Computed values

r2SCAN+rVV10 gives amorphous Si50Al35Sr15 oxynitride with 11% N (remark: a learned potential made the glass; this method failed its lab check; its conductivities tend to be low) a Allen-Feldman thermal conductivity (600 K) of 1.04 W/(m K).
r2SCAN+rVV10 gives 70.1SiO₂-20.1B₂O₃-9.7P₂O₅ glass (mol%) (remark: a learned potential made the glass; this method failed its lab check; its conductivities tend to be low) a Allen-Feldman thermal conductivity (100 K) of 0.373 W/(m K), a Allen-Feldman thermal conductivity (150 K) of 0.512 W/(m K), a Allen-Feldman thermal conductivity (200 K) of 0.614 W/(m K), a Allen-Feldman thermal conductivity (250 K) of 0.690 W/(m K), a Allen-Feldman thermal conductivity (400 K) of 0.835 W/(m K) and a Allen-Feldman thermal conductivity (500 K) of 0.891 W/(m K).